[DD-PBE0] F on O's site in amorphous InGaZnO4 (cooled at 3 K/ps), at an O site originally bonded to Ga at 1.89 Å, Ga at 1.89 Å, Ga at 1.92 Å (remark: a learned potential made the glass; not checked against measurements; one site in one model; includes a lasting rearrangement of the glass): O vacancy filling energy relative to ½F2 (q = 0 empty, q = +1 filled, E_F at the CBM, negative if exothermic) = -4.33 eV, O vacancy filling energy relative to ½F2 (q = +2 empty, q = +1 filled, E_F at the CBM, negative if exothermic) = -3.53 eV
[HISS] chlorine substituting for oxygen in amorphous indium gallium zinc oxide (In:Ga:Zn = 4:2:3), O site originally coordinated by two Ga at 1.89 and 1.92 Å and two In at 2.29 and 2.30 Å (remark: a learned potential made the glass; not checked against measurements; one site in one model): O vacancy filling energy relative to ½Cl2 (q = 0 empty, q = +1 filled, E_F at the CBM, negative if exothermic) = -1.86 eV, O vacancy filling energy relative to ½Cl2 (q = +2 empty, q = +1 filled, E_F at the CBM, negative if exothermic) = -1.27 eV
[HSE06] chlorine substituting for oxygen in amorphous indium gallium zinc oxide (In:Ga:Zn = 1:1:2), site average (remark: a learned potential made the glass; not checked against measurements): O vacancy filling energy relative to ½Cl2 (q = +2 empty, q = +1 filled, E_F at the CBM, negative if exothermic) = -2.23 eV
[HSE06 (relaxed in HSE06)] F_O defect in a-Ga-Zn-O (Ga/Zn = 1/1), O site originally coordinated by two Ga at 1.83 and 1.84 Å and one Zn at 1.98 Å (remark: a learned potential made the glass; not checked against measurements; one site in one model): O vacancy filling energy relative to ½F2 (q = 0 empty, q = +1 filled, E_F at the CBM, negative if exothermic) = -3.58 eV, O vacancy filling energy relative to ½F2 (q = +2 empty, q = +1 filled, E_F at the CBM, negative if exothermic) = -5.59 eV
[r²SCAN] N_O defect in a-In-Zn-O (In/Zn = 1/1), O site originally coordinated by two Zn at 1.86 and 1.88 Å and one In at 2.07 Å (remark: a learned potential made the glass; not checked against measurements, and a related check on crystals missed; one site in one model): O vacancy filling energy relative to ½N2 (q = 0 empty, q = -1 filled, E_F at the CBM, negative if exothermic) = 1.03 eV, O vacancy filling energy relative to ½N2 (q = +2 empty, q = -1 filled, E_F at the CBM, negative if exothermic) = 0.64 eV
[r²SCAN] fluorine substituting for oxygen in amorphous indium gallium zinc oxide (In:Ga:Zn = 1:2:1), O site originally coordinated by two Zn at 1.87 and 1.91 Å and one In at 1.99 Å (remark: a learned potential made the glass; not checked against measurements; one site in one model): O vacancy filling energy relative to ½F2 (q = 0 empty, q = +1 filled, E_F at the CBM, negative if exothermic) = -4.14 eV, O vacancy filling energy relative to ½F2 (q = +2 empty, q = +1 filled, E_F at the CBM, negative if exothermic) = -4.78 eV